DFT results

ωB97X-D3(BJ) gives the reactant complex of the gas-phase ligand exchange Cu(iPr-amd) + SiH2Cl2 → CuH + SiHCl2N(C(CH3)(NCH(CH3)2))(CH(CH3)2) (singlet; iPr-amd: N,N'-diisopropylacetamidinate) a Cu–N separation for the bond that undergoes scission in the reaction of 1.91 Å, a Mayer bond order (MBO) of the Cu–N bond cleaved during the reaction of 0.59, a Si–H separation for the bond that undergoes scission in the reaction of 1.48 Å, a Mayer bond order (MBO) of the Si–H bond cleaved during the reaction of 0.93, a distance between the Cu and H atoms that become bonded in the reaction of 2.59 Å and a Mayer bond order of the Cu–H bond formed in the reaction of 0.03.